{"formula": "Mn3BrCl7", "sg": "P3m1", "xc": "r²SCAN+U+rVV10", "resistivity × MFP, worst axis [×10⁻¹⁶ Ω m²]": 673, "transport spin polarization [%]": 100}